Within band alignment in G0W0 (on r2SCAN's bands), the (10-14) surface of WTe3O12 (R-3) is found to have an ionization energy (G0W0) of 9.64 eV and an E_vac − E_CBM (G_0W_0) of 5.93 eV.